{"compound": "Bi2Ni2Al2O9", "space_group": "Pbam", "method": "PBE+U", "lattice constant a [Å]": 7.772, "lattice constant b [Å]": 8.488, "lattice constant c [Å]": 5.792}
{"compound": "orthorhombic As1 P1 Sn1 Zn1", "space_group": "I212121, orthorhombic", "method": "PBEsol", "calculated band gap [eV]": 0.2}
{"compound": "ZrI4", "space_group": "P-43m", "system": "+2% biaxial strain in the (001) plane", "method": "rev-vdW-DF2", "remark": "doubtful", "strain normal to the (001) plane [%]": -1.378}
{"compound": "rhombohedral Hf2 Mg1 O6 Zn1", "space_group": "R3, rhombohedral", "system": "under biaxial strain of +1% in the (11-20) plane, other dimensions fixed", "method": "r2SCAN", "remark": "doubtful", "energy relative to the unstrained cell [meV/atom]": 2.695}
{"compound": "trigonal Be1 Cd5 S3 Se3", "space_group": "P3m1, trigonal", "method": "r2SCAN", "electron effective mass [m_e]": 0.15}
{"compound": "trigonal C1 Si2", "space_group": "P-3m1, trigonal", "system": "-0.75% [11-20] uniaxial strain", "method": "Tersoff (force field)", "volume [Å³/atom]": 13}
{"compound": "monoclinic Ge2 N4 Si1", "space_group": "P21/m, monoclinic", "system": "uniaxial [001] strain of +3%, laterally clamped", "method": "PBE", "uniaxial stress, positive in tension [GPa]": 9.131}
{"compound": "monoclinic I6 Pb1 Sr1 Tl2", "space_group": "C2/m, monoclinic", "method": "r2SCAN", "remark": "doubtful", "hole mass (harmonic mean over directions) [m_e]": 1.453}
{"compound": "tetragonal Al1 N2 Sc1", "space_group": "P4/mmm, tetragonal", "method": "LDA", "lowest optical phonon at the zone centre (negative if imaginary) [cm⁻¹]": 223.2}
{"compound": "orthorhombic Ge1 Si3 Ti2", "space_group": "C222, orthorhombic", "system": "+0.75% [001] uniaxial strain", "method": "r2SCAN", "calculated band gap [eV]": 0.0}
{"compound": "Zn3CTe", "space_group": "Pmmm", "method": "PBE", "density of states within about 0.2 eV of the Fermi level [states/eV per atom]": 0.208}
{"compound": "monoclinic Hf3 N5 Zr2", "space_group": "C2/m, monoclinic", "method": "optB88-vdW", "calculated band gap [eV]": 0.0}